Relaxed structures from a DFT study of one impact of a neutral 25 eV Ar atom on bare Si(111), with adatoms and rest atoms (2×2); incident along the normal, on a line that passes 1.28 Å from Si 1.3 Å below the top and 1.35 Å from Si 1.8 Å below the top

They can include metastable forms, forms that only their symmetry keeps from distorting, and reference structures, such as a clean host or a free molecule. Many lattices were held, and may come from another functional. Learned potentials proposed many of the starting structures, and made any amorphous part.

A slab after an impact (12 H and 75 Si atoms, net moment 2 μB), relaxed in r2SCAN with the first 36 atoms held:
87
Lattice="13.3149 0 0 -6.6574 11.531 0 0 0 23.7" pbc="T T F"
H 2.221 0.004 2
H 8.894 0.004 2.002
H 5.543 1.939 2.002
H 12.199 1.91 2.002
H 2.237 3.848 2.002
H 8.879 3.847 2
H -1.115 5.782 2.002
H 5.541 5.754 2.002
H -4.421 7.691 2.002
H 2.221 7.691 2
H -1.116 9.598 2.002
H 5.543 9.626 2.002
Si 2.219 0 3.497
Si 8.877 0 3.497
Si -1.11 1.922 3.497
Si 5.548 1.922 3.497
Si 2.219 3.844 3.497
Si 8.877 3.844 3.497
Si -1.11 5.766 3.497
Si 5.548 5.766 3.497
Si -4.438 7.687 3.497
Si 2.219 7.687 3.497
Si -1.11 9.609 3.497
Si 5.548 9.609 3.497
Si 0 0 4.282
Si 6.657 0 4.282
Si 3.329 1.922 4.282
Si 9.986 1.922 4.282
Si 0 3.844 4.282
Si 6.657 3.844 4.282
Si -3.329 5.766 4.282
Si 3.329 5.766 4.282
Si 0 7.687 4.282
Si 6.657 7.687 4.282
Si -3.329 9.609 4.282
Si 3.329 9.609 4.282
Si 6.658 0.031 6.643
Si 3.31 1.863 6.621
Si 6.74 3.832 6.647
Si 9.952 5.712 6.62
Si 3.276 5.803 6.607
Si 0.035 7.67 6.603
Si 6.689 7.675 6.647
Si -3.373 9.649 6.641
Si 3.323 9.611 6.626
Si 9.975 1.956 6.657
Si -0.007 3.87 6.68
Si -6.634 11.527 6.655
Si 4.446 3.843 7.069
Si -2.232 7.68 7.119
Si 11.101 0.022 7.34
Si 4.46 7.672 7.353
Si 1.081 9.617 7.366
Si 1.112 1.945 7.459
Si -2.216 3.858 7.526
Si 7.769 5.768 7.54
Si -2.201 11.52 7.498
Si 7.78 1.896 7.572
Si 1.109 5.784 7.558
Si 7.738 9.597 7.552
Si 4.479 3.821 9.344
Si -2.235 7.69 9.38
Si 11.117 0.027 9.664
Si 4.447 7.624 9.684
Si 1.046 9.589 9.698
Si 1.15 1.958 9.848
Si 10.997 3.925 9.92
Si -2.249 11.512 9.907
Si 7.847 1.988 10.02
Si 7.888 5.629 9.953
Si 1.139 5.877 10.01
Si 7.75 9.554 9.999
Si 5.544 5.637 10.42
Si -1.116 1.975 10.472
Si 5.5 2.03 10.492
Si 2.389 3.888 10.501
Si -1.196 5.933 10.549
Si -1.197 9.459 10.509
Si 2.185 0.003 10.574
Si -4.256 7.635 10.56
Si 2.321 7.86 10.593
Si 5.387 9.586 10.563
Si 2.279 11.398 10.55
Si 8.921 3.827 11.051
Si 4.463 3.871 11.768
Si -2.198 7.69 11.982
Si 3.33 9.647 12.007

A slab after an impact (12 H and 75 Si atoms, net moment 2 μB), relaxed in r2SCAN with the first 36 atoms held:
87
Lattice="13.3149 0 0 -6.6574 11.531 0 0 0 23.7" pbc="T T F"
H 2.221 0.004 2
H 8.894 0.004 2.002
H 5.543 1.939 2.002
H 12.199 1.91 2.002
H 2.237 3.848 2.002
H 8.879 3.847 2
H -1.115 5.782 2.002
H 5.541 5.754 2.002
H -4.421 7.691 2.002
H 2.221 7.691 2
H -1.116 9.598 2.002
H 5.543 9.626 2.002
Si 2.219 0 3.497
Si 8.877 0 3.497
Si -1.11 1.922 3.497
Si 5.548 1.922 3.497
Si 2.219 3.844 3.497
Si 8.877 3.844 3.497
Si -1.11 5.766 3.497
Si 5.548 5.766 3.497
Si -4.438 7.687 3.497
Si 2.219 7.687 3.497
Si -1.11 9.609 3.497
Si 5.548 9.609 3.497
Si 0 0 4.282
Si 6.657 0 4.282
Si 3.329 1.922 4.282
Si 9.986 1.922 4.282
Si 0 3.844 4.282
Si 6.657 3.844 4.282
Si -3.329 5.766 4.282
Si 3.329 5.766 4.282
Si 0 7.687 4.282
Si 6.657 7.687 4.282
Si -3.329 9.609 4.282
Si 3.329 9.609 4.282
Si 6.615 0.055 6.593
Si 3.309 1.89 6.64
Si 6.702 3.889 6.583
Si 3.277 5.782 6.585
Si 6.694 7.649 6.635
Si 0.023 7.819 6.618
Si 3.334 9.611 6.61
Si 9.984 1.893 6.666
Si -0.01 3.809 6.661
Si -3.268 5.75 6.665
Si -3.349 9.606 6.669
Si 6.659 11.512 6.72
Si 4.443 3.871 7.209
Si 1.047 5.815 7.324
Si 4.445 7.658 7.314
Si 7.729 1.958 7.356
Si 7.825 5.738 7.441
Si 1.124 1.908 7.538
Si 11.117 3.8 7.51
Si -2.179 7.722 7.451
Si 7.755 9.553 7.52
Si 1.166 9.805 7.498
Si -2.23 11.524 7.486
Si 4.415 11.466 7.511
Si 4.215 3.888 9.481
Si 0.62 6.559 9.472
Si 4.41 7.302 9.596
Si 1.445 11.103 9.616
Si 7.688 1.927 9.691
Si -1.305 7.979 9.7
Si 7.963 5.369 9.777
Si 4.45 0.039 9.891
Si 1.041 1.636 9.932
Si 11.101 3.556 9.88
Si 7.902 9.196 9.889
Si 3.884 11.198 9.866
Si -4.055 7.264 10.323
Si 5.452 2.079 10.36
Si 12.032 1.507 10.545
Si -0.511 10.054 10.466
Si -4.431 11.252 10.601
Si 5.753 5.642 10.664
Si 2.342 3.539 10.766
Si 2.387 7.389 10.815
Si 8.96 3.552 10.933
Si -1.048 5.386 10.98
Si 4.002 9.166 11.131
Si 6.132 8.066 11.177
Si 1.217 5.41 11.601
Si 4.665 3.751 11.836
Si -2.248 7.293 11.782
